Calculated properties

Task: estimate the r2SCAN+rVV10 result for Mg4Nb2O9(0001)/MoSe2(0001).
Answer: ideal work of separation (W_sep) 0.429 J/m^2, shortest distance across the interface 2.82 Å and interface dipole Δ -0.0352 eV

Task: estimate the r2SCAN+rVV10 result for Ta(100)/Ba2ZnSb2(010).
Answer: shortest distance across the interface 2.90 Å and interface dipole Δ 1.36 eV

Task: estimate the r2SCAN+rVV10 with HSE06 band edges result for monolayer PtTeSe stacked on monolayer ZrS2.
Answer: conduction-band edge of PtTeSe above that of ZrS2 0.416 eV

Q: What does r2SCAN meta-GGA give for Sc2MoAl3 (R-3m)?
A: The adhesion work on the Cu(001) surface (r2SCAN meta-GGA) is 2.96 J/m^2.

Task: estimate the r2SCAN+rVV10 with HSE06 band edges result for an InS(010)/Si2N2O(110) stack.
Answer: valence-band edge of InS above that of Si2N2O 0.959 eV and conduction-band edge of InS above that of Si2N2O -3.80 eV

Task: estimate the r2SCAN+rVV10 with HSE06 band edges result for a MgCu2(100)/NdS2(100) Schottky contact (remark: this method failed a lab check: a barrier's change between two metals on one substrate; 4f levels left out).
Answer: n-type Schottky barrier height -0.402 eV and p-type Schottky barrier height 1.42 eV

Q: What does r2SCAN+rVV10 with HSE06 band edges give for a hexagonal MoS2(0001)/IrF3(01-12) stack?
A: The valence-band edge of MoS2 above that of IrF3 is 1.40 eV and the conduction-band edge of MoS2 above that of IrF3 is -0.382 eV.

Q: What does RPBE against the same mixture relaxed again give for C40 tantalum digermanide (compare: mixture)?
A: The RPBE energy relative to the mixture of competing phases is -1 meV atom⁻¹.

Q: What does r2SCAN meta-GGA give for As solute in Cu at 550 K?
A: The free energy of solute segregation to grain boundaries is -0.622 eV, the lowest site segregation energy ΔE_seg is -0.862 eV and the solute misfit volume is 5.12 Å3.

Q: What does r2SCAN+rVV10 give for FeCo(110)/Pb2O3(100)?
A: The shortest distance across the interface is 1.87 Å and the interface dipole Δ is 0.0114 eV.

Task: estimate the r2SCAN meta-GGA result for NiSi on Ge(001).
Answer: γ_int 1.28 J/m^2

Task: estimate the r2SCAN meta-GGA result for an In3Pt gate on amorphous Al2O3 (remark: a learned potential made the glass; this method failed a lab check: effective work function on HfO₂).
Answer: effective work function of the metal on the dielectric 3.96 eV